Computed values

Be(OH)F (space group Cc)
functional: GGA-PBEsol
largest thin-film transverse piezoelectric coefficient e31,f: 0.55 C/m2
maximum energy harvesting figure of merit e31,f²/ε: 6.3 GPa